Compound; System; Functional; Remark; Activation energy from the adsorbed state [eV]; Saddle-point energy relative to the reactant asymptote [eV]; ΔE‡_rev (adsorbed products → TS) [eV]; Overall barrier E_b (biggest climb from any state to a downstream state, up to and including desorption) [eV]
α-cristobalite SiO2(101) surface with 4.9 single silanol groups/nm²; "reaction Zn-O-H* + Zr(NMe2)4 → Zn-O-Zr(NMe2)3* + HNMe2 (next cycle's ligand exchange; following O-H* + ZnMe2 → O-ZnMe* + CH4 and then O-ZnMe* + H2O → O-Zn(OH)* + CH4; the grafted Zn is bonded to one O and one OH of the surface), slab area 1.63 nm² per cell"; HSE06-D3(BJ)//r2SCAN+rVV10; "r2SCAN+rVV10 missed its lab check on barriers; a barrierless path may exist"; 0.27; -1.62; 1.23; 1.24